Computed values

gaseous InH2(NMe3) (name: dihydrido(trimethylamine)indium) was studied in binary-encounter-Bethe (BEB) theory on G0W0 levels//ωB97X-D3(BJ) (remark: not checked against measurements), where its total ionisation cross section σ_ion for 8 eV electrons equals 0.429 Å², its total ionisation cross section σ_ion for 10 eV electrons equals 1.02 Å², its total ionisation cross section σ_ion for 12 eV electrons equals 2.02 Å², its total ionisation cross section σ_ion for 15 eV electrons equals 3.67 Å², its total ionisation cross section σ_ion for 20 eV electrons equals 7.17 Å² and its total ionisation cross section σ_ion for 30 eV electrons equals 12.3 Å².

Mg on Si's site next to vanadium (V, which isn't a vacancy) on Si's site in 4H-SiC (P63mc) (4H polytype, charge -2, spin 1/2, on the quasi-cubic site of Si and the quasi-cubic site of Si, about C1 symmetry, nucleus: Si with 4 C at 1.81 to 1.90 Å, 3.1 Å from the atom with the most spin) was studied in DD-PBE0 on HSE06 geometries, where its Voronoi spin population of the atom equals 0.007 electrons.

The recoil ejection of F from the surface of F-modified H-Si(110) (originally one H on each top Si, 7.2 F/nm² in place of H) (kick along the outward normal to the F atom, which has 1 F-Si bond to the surface and lies 0.03 Å below the highest atom, 1.25 nm² cell at 0 K) was studied in r2SCAN molecular dynamics (remark: not checked against measurements), where its outward kinetic energy of the emitted fluorine atom far from the surface, estimated for a recoil of 7.181 eV equals 0.13 eV and its outward kinetic energy of the emitted fluorine atom far from the surface, estimated for a recoil of 8.224 eV equals 1.54 eV.

Within r2SCAN+rVV10, the reaction Al(acnac)3* → Al vacancy + Al(acnac)3(g) (acnac = 4-iminopent-2-en-2-olate) at a top Al atom (originally bonded to 3 F and 3 O) on fluorinated α-phase Al2O3(0001) with 10.2 F per square nanometre (in a rebuilt form of the surface, 1.37 nm² cell) (remark: not checked against measurements; a state may be metastable; crowded by its periodic images; the surface has many rebuilt forms, and lower ones may exist) is found to have an E_des(etch product) of 6.57 eV.

Within PBEsol + harmonic transition-state theory on rescaled r2SCAN geometries and vibrations, diffusion of interstitial S in molybdenum mononitride (Pnma, #62) (at rest S takes a site of N and pushes that atom out, in the fastest direction, along [010], under 1 bar each of H2S and H2, as if the solution stayed dilute and no compound formed) (remark: not checked against measurements; the defect's cell may have distorted, which slightly raises its energy; the small cell strains the interstitial, raising its energy; the barrier along one axis is at rougher settings; a lower path may have been missed) is found to have a log10 permeability in atoms/(m·s) at 100 °C of -101.4, a log10 permeability in atoms/(m·s) at 400 °C of -47.6 and a log10 permeability in atoms/(m·s) at 800 °C of -22.6.

A Zn atom (with a share of the trapped electrons; neighbours O at 2.00, 2.13 and 2.19 Å; nearest metal Ga at 2.70 Å; 1.56 Å from the defect) at an O vacancy (charge 0; the missing O was bonded to 1 Ga and 2 Zn; nearest metals Zn at 1.6 Å, Zn at 1.6 Å, Ga at 1.6 Å, Zn at 3.3 Å and Zn at 3.4 Å) in amorphous Ga-Zn-O with Ga:Zn = 1:2 was studied in r²SCAN (remark: such values missed their lab check; a learned potential made the glass), where its ⁶⁷Zn quadrupole coupling constant (C_Q) equals -22.2 MHz and its asymmetry parameter η of the electric field gradient tensor equals 0.17.

Within r2SCAN with half a core hole, an O atom (neighbours Ga at 1.82 Å (which has 4 O), Zn at 1.89 Å (3 O), Ga at 1.91 Å (4 O); 2.81 Å from the defect) at an O vacancy (charge 0; the missing O was bonded to 2 Ga and 1 Zn; nearest metals Zn at 1.4 Å, Ga at 1.7 Å, Ga at 3.0 Å, Ga at 3.1 Å and Ga at 3.4 Å) in amorphous Ga-Zn-O with Ga:Zn = 1:1 (remark: such values missed their lab check; a learned potential made the glass) is found to have an O K-edge absorption onset shift relative to the same atom without the defect of -0.20 eV and a ΔE_centroid (O K-edge XAS, relative to the same atom without the defect) of -0.03 eV.

The band of the Ir-C stretch of CH2 bonded to C and Ir (2 modes per cell) at the reacting site after the step ZnEt* → Zn* + Et* (earlier: ZnEt2 dissociates at its bond to Et) on Ir(111) with no preadsorbed species (1.0 nm² cell) was studied in r2SCAN+rVV10 (remark: the product may have lower forms), where its mean length of the bonds involved in the stretch equals 2.130 Å.

Within PBEsol on rescaled r2SCAN geometries, one fluorine atom introduced into the amorphous Ru37Ta37N26 structure (mean over cells, without zero-point energy) (remark: not checked against measurements; a most stable site has a host atom moved to another place, and a lower one may have been missed; for H in metallic glasses such barriers are mostly above the measured ones; a learned potential made the glass) is found to have an activation barrier for diffusion of 2.80 eV.

The pair of substitutional Ge on the Si site and off-centre substitutional O on the Ni site in nickel monosilicide (Pnma, #62) (MnP type structure, 96-site supercell, 4.58 Å apart, on lattice sites 4.04 Å apart, sharing no host neighbours, O beside 3 Si) was studied in RPBE on rescaled r2SCAN geometries (remark: not checked against measurements; may include binding to the vacancy beside O), where its binding energy E_b (positive values indicate an attractive interaction) equals 0.009 eV.

Within HSE06 on r2SCAN+rVV10 geometries, wurtzite-type Al0.75Sc0.25N containing Hf at 6.25% of cation sites and charge-balancing cation vacancies at 2.08% of cation sites ((0001) film at -2% biaxial strain, one quasi-random Al32Sc12Hf3N48 cell, lowest unconstrained path found for polarization reversal in 48 formula units) (remark: not checked against measurements) is found to have an energy barrier to polarisation reversal, ΔE_b of 66.8 meV per formula unit.

The Mg-F pair (Mg(Ga)–F(i)) in gallium mononitride (charge 0, atom: N with 1 F at 1.51 Å and 3 Ga at 1.96 to 2.01 Å, 1.5 Å from the defect) was studied in r²SCAN, where its ground-state q_Bader(N) equals -0.81 e and its Δq_Bader(N) relative to the pristine bulk equals 0.80 e.